r²SCAN predicts that Mg2Cu2Si3 (space group C2/m) has an average distance from the Cu site to its 10 nearest neighbors of 2.637 Å.